- TiBr4 adsorbed on Al-terminated γ-TiAl(110) precovered with 6.6 C2H5 per nm², surface cell area 1.37 nm²: rev-vdW-DF2 (remark: the surface itself rearranges; the program warned about an electronic state; may include a further rebuilding of the surface) longest titanium-bromine bond length in the adsorbate 2.35 angstrom